Calculated properties

1. TiN(111), with a full layer of O in the places of the next N, and H on one O in three, carrying the product of O-H* + Ru(tmm)(CO)3 → O-Ru(CO)3(tmm·H)*, reaction Ru(CO)3(tmm·H)* + H2 → RuH(CO)3* + tmm·H2, in-plane cell area 0.93 nm²: RPBE//r2SCAN+rVV10 (remark: not checked against measurements; the precursor's own reaction is doubtful; the reference surface relaxed to a lower form) overall reaction energy, separated reactants to separated products -0.57 eV, net reaction energy with reactants and products at infinite separation and the surface annealed -0.93 eV
2. OH-terminated amorphous HfO2 (6.7 OH nm⁻²), reaction CoCp2 → Co(C5H5)* + C5H5* (CoCp2 = bis(cyclopentadienyl)cobalt), in-plane cell area 1.19 nm²: HSE06-D3(BJ)//r2SCAN+rVV10 (remark: not checked against measurements; a structure isn't fully relaxed; its electronic state is in doubt; one patch of a glass that a learned potential made) reaction energy with the products still adsorbed, referenced to the separated reactants -0.57 eV
3. bare W(110), reaction C8H20NSi* → CH2* + C7H18NSi* at a full inhibitor layer of butyl(dimethylamino)dimethylsilane (bound by SiMe2(nBu)(NMe2) → SiC8H20N* + ½ H2; 2.0 per nm²), 1.48 nm² cell: r2SCAN+rVV10 (remark: this method missed its lab check on layers' densities and losses; the products may lie far above their lowest places) heat of reaction at the DFT energy level (ΔE), to adsorbed products -0.92 eV
4. amorphous-like RuO2 layer on Ru(0001) with 3.8 surface OH per nm² (modelling Ru's native oxide), reaction O-H* + AlMe3 → O-AlMe2* + CH4 (AlMe3 = trimethylaluminium), in-plane cell area 1.57 nm²: r2SCAN+rVV10 (remark: not checked against measurements; one patch of a glass that a learned potential made; the reference surface relaxed to a lower form) reaction energy with the products still adsorbed, referenced to the separated reactants -2.30 eV, overall reaction energy, separated reactants to separated products -2.24 eV, net reaction energy with reactants and products at infinite separation and the surface annealed -2.35 eV, energy of desorption of the volatile product 0.06 eV
5. OH-terminated amorphous SiO2 (4.1 OH nm⁻²), reaction O-H* + Ru(tmm)(CO)3 → O-Ru(CO)3(tmm·H)* (Ru(tmm)(CO)3 = tricarbonyl(trimethylenemethane)ruthenium) at a full inhibitor layer of (dimethylamino)dimethyl(3,3,3-trifluoropropyl)silane (bound by SiMe2(C2H4CF3)(NMe2) + H* → SiC5H10F3* + C2H7N; 2.1 per nm²), in-plane cell area 1.45 nm²: rev-vdW-DF2//r2SCAN+rVV10 (remark: not checked against measurements; one patch of a glass that a learned potential made; the slab has a lower form) reaction energy with the products still adsorbed, referenced to the separated reactants 0.29 eV
6. bare molybdenum(110), reaction Mo(CO)6 → Mo(CO)5* + CO* at a full inhibitor layer of N,N-dimethylaniline (bound by PhNMe2 → C8H10N* + ½ H2; 2.0 per nm²), less one molecule per cell,, in-plane cell area 1.54 nm²: rev-vdW-DF2//r2SCAN+rVV10 (remark: not checked against measurements) reaction energy with the products still adsorbed, referenced to the separated reactants -5.17 eV
7. bare Ru(0001), reaction Cu(hfac)2 → Cu(hfac)* + hfac* (Cu(hfac)2 = bis(hexafluoroacetylacetonato)copper), 1.57 nm² cell: optB88-vdW//r2SCAN+rVV10 (remark: not checked against measurements) reaction energy with the products still adsorbed, referenced to the separated reactants -4.06 eV
8. bare copper(110), reaction [C6H5N]H* + Hf(NMe2)4 → [C6H5N]Hf(NMe2)3* + HNMe2 (Hf(NMe2)4 = tetrakis(dimethylamido)hafnium) at a full inhibitor layer of aniline (bound by aniline → C6H6N* + ½ H2; 3.7 per nm²), in-plane cell area 1.08 nm²: r2SCAN+rVV10 (remark: not checked against measurements) reaction energy with the products still adsorbed, referenced to the separated reactants 0.32 eV
9. native oxide of tungsten, modeled as amorphous WO3 with 4.1 OH per nm², reaction [C4H9O3P]H* + HfCl4 → [C4H9O3P]HfCl3* + HCl at a full inhibitor layer of butylphosphonic acid (bound by BuPO3H2 + OH* → PC4H10O3* + H2O; 1.4 per nm²), in-plane cell area 1.46 nm²: rev-vdW-DF2//r2SCAN+rVV10 (remark: not checked against measurements; one patch of a glass that a learned potential made) overall reaction energy, separated reactants to separated products -0.64 eV
10. amorphous MoO3 with 4.1 OH per nm² (a model of molybdenum's native oxide), reaction C4H9S* + H2 → BuSH + H* at a full inhibitor layer of butanethiol (bound by BuSH + OH* → C4H9S* + H2O; 4.1 per nm²), 1.46 nm² cell: r2SCAN+rVV10 (remark: this method missed its lab check on layers' densities and losses; one patch of a glass that a learned potential made) reaction energy with the products still adsorbed, referenced to the separated reactants 1.04 eV, overall reaction energy, separated reactants to separated products 1.37 eV, energy of desorption of the volatile product 0.33 eV
11. OH-terminated amorphous InGaZnO4 (6.9 OH nm⁻²), reaction O-H* + Ru(tmm)(CO)3 → O-Ru(CO)3(tmm·H)* (Ru(tmm)(CO)3 = tricarbonyl(trimethylenemethane)ruthenium) at a full inhibitor layer of aniline (bound by aniline + OH* → C6H6N* + H2O; 4.3 per nm²), less one molecule per cell,, in-plane cell area 1.16 nm²: HSE06-D3(BJ)//r2SCAN+rVV10 (remark: not checked against measurements; one patch of a glass that a learned potential made; other bonds change too; the slab has a lower form) reaction energy with the products still adsorbed, referenced to the separated reactants 0.36 eV